First-principles data

At the r2SCAN+rVV10 level, SrC3 [R-3m] shows a net moment of 0.00 μB/atom.